First-principles data

Q: What does HSE06 give for the point defect W_Au in L12 AuCu3 (on 1 of 8 sublattice sites)?
A: The density of states within about 0.4 eV of the Fermi level is 0.280 states/eV per atom.

Task: estimate the r2SCAN result for Ag2Al3 [R-3m, no. 166].
Answer: density of states within about 0.4 eV of the Fermi level 0.284 states/eV per atom

Task: estimate the HSE06+D3(BJ) result for the point defect As_Te (site 2 of 4) in Hf4ZrSe6Te4 [P3m1, no. 156] (on 1 of 12 sublattice sites).
Answer: density of states within about 0.4 eV of the Fermi level 0.106 states/eV per atom

Task: estimate the r2SCAN result for the point defect Sn_Ge in V4GaGe [P4/mmm, no. 123] (on 1 of 4 sublattice sites).
Answer: density of states within about 0.4 eV of the Fermi level 0.714 states/eV per atom

Q: What does HISS give for a neutral He interstitial in Sr2Pt4Si3 [C2] (36-atom cell)?
A: The density of states within about 0.4 eV of the Fermi level is 0.378 states/eV per atom.

Task: estimate the PBEsol result for ScV3B8 [P6/mmm, no. 191].
Answer: density of states within about 0.4 eV of the Fermi level 0.300 states/eV per atom

Task: estimate the r2SCAN+rVV10 result for the point defect Au_Co in VIrCoGa [F-43m, no. 216] (on 1 of 8 sublattice sites).
Answer: density of states within about 0.4 eV of the Fermi level 0.484 states/eV per atom, spin polarisation near the Fermi level 61.94 %, net spin moment of the cell 17.59 μB and largest spin moment on one atom 1.698 μB

Task: estimate the r2SCAN+SOC result for Ti substituting for Al in Zr3AlC2 MAX phase [P63/mmc] (1 in 6).
Answer: density of states within about 0.4 eV of the Fermi level 0.367 states/eV per atom

Task: estimate the HSE06 result for the point defect V_Ir[0] (site 3 of 3) in Ca2Ir4ZnP3 [P-4m2, no. 115] (supercell of 30 atoms).
Answer: density of states within about 0.4 eV of the Fermi level 0.260 states/eV per atom

Q: What does mBEEF give for Sb substituting for Si (site 1 of 5) in CoNi4Si10 [C2/m] (1 in 30)?
A: The density of states within about 0.4 eV of the Fermi level is 0.236 states/eV per atom.

Task: estimate the HSE06 result for 1T-palladium diselenide.
Answer: density of states within about 0.4 eV of the Fermi level 0.297 states/eV per atom

Task: estimate the HSE06 result for the point defect S_O (site 4 of 9) in YZr4O9 [P1, no. 1] (5.56% S-doped) (remark: doubtful: the average over energy may be far from the value at the Fermi level itself, and can even change the other way).
Answer: density of states within about 0.4 eV of the Fermi level 0.043 states/eV per atom

Task: estimate the WC result for Co3Ga2Al [P4/mmm, no. 123].
Answer: density of states within about 0.4 eV of the Fermi level 0.591 states/eV per atom

Q: What does rVV10 give for the point defect Ta_W (site 2 of 2) in W2V2S5Se3 [P3m1, no. 156] (on 1 of 6 sublattice sites)?
A: The density of states within about 0.4 eV of the Fermi level is 0.345 states/eV per atom, the spin polarisation near the Fermi level is -26.75 %, the net spin moment of the cell is 5.3 μB and the largest spin moment on one atom is 0.836 μB.

Q: What does HSE06 give for La8P3NTe4 [R-3m]?
A: The density of states within about 0.4 eV of the Fermi level is 0.322 states/eV per atom.

Q: What does LDA give for tantalum disulfide [Cmcm, no. 63]?
A: The density of states within about 0.4 eV of the Fermi level is 0.654 states/eV per atom.